crystal, symmetry, method, result
Rb4KMg3F12, Im-3m, r²SCAN, nearest-neighbour bond length d(Mg–F) 1.86 Å; nearest-neighbour bond length d(K–F) 2.40 Å; nearest-neighbour bond length d(Rb–F) 3.01 Å
Ti2Nb, I4/mmm, r²SCAN, nearest-neighbour bond length d(Ti–Nb) 2.82 Å